In₂Co₂AgAu (P3m1) by DFT-r2SCAN -> net magnetization 0.6 μB per atom
Al₄CuTi₂ (R-3m) by mBEEF -> mean density of states in a window of roughly ±0.2 eV centred on E_F 0.627 states/eV per atom
CdI2-type SnSe₂, +1.5% biaxial strain in the (10-10) plane by HSE06+D3 -> calculated minimum direct energy gap 1.907 eV, hole eff. mass (directional harmonic avg.) 0.432 m₀, strain energy 2.899 meV per atom, mean in-plane normal stress in the tension-positive convention 0.841 GPa; vs lab value: unstrained SnSe2 (CdI2 type, P-3m1): smallest direct gap = 1.62 eV (single crystal, 300 K, forbidden direct transitions, optical absorption edge)
FeScSb (P6₃mc), spins ferromagnetic by DFT-PBEsol -> mean density of states in a window of roughly ±0.4 eV centred on E_F 0.998 states/eV per atom, spin polarisation of the electronic states near the Fermi level -45.53 %, maximum spin magnetic moment on a single atom 1.510 μ_B
SiO₂ (Pnma) by DFT-HSE06 -> calculated E_g 7.4 eV; vs lab value: SiO2 (amorphous, fused silica): band gap = 9.0 eV (298 K)
C₂N₄O₄S₃ (C2/c), -2% biaxial strain in the (001) plane by r²SCAN+D3(BJ) -> effective mass of electrons 2.73 m₀
YFe2Sn2 (I4/mmm) by r²SCAN+SOC -> net magnetization 1.1 μB per atom
Co₅Y₂P₂ (P4/mmm) by DFT-HSE06 -> net magnetization 0.6 μB per atom
PbCoFe₁₄ (Cmmm) by PET-OMat-S (machine-learned potential) -> G_VRH 68.01 GPa, E_VRH 174.2 GPa, VRH Poisson's ratio 0.281, polycrystalline longitudinal elastic wave velocity v_l 5.021 km/s, S-wave velocity of the polycrystalline material 2.773 km/s, Debye temperature derived from elastic moduli 398.5 K
LuKTe₂ (R-3m) by MACE-MPA-0 (machine-learned potential) -> softest optical mode frequency at q = 0 (negative if unstable) 77.10 cm⁻¹
SnPt₇ (Fm-3m) by GFN1-xTB (tight binding) -> compression modulus 205 GPa
V5Cr3 (P4/mmm), +1% uniaxial strain along [110] by DFT-r2SCAN -> length of lattice vector a 2.911 Å, lattice parameter c 11.73 Å, mass per unit volume 6.861 g/cm^3, average nearest-neighbor distance 2.475 Å, minimum distance from V to its nearest neighbors 2.463 Å, longest center-to-vertex distance in the V coordination polyhedron 3.018 Å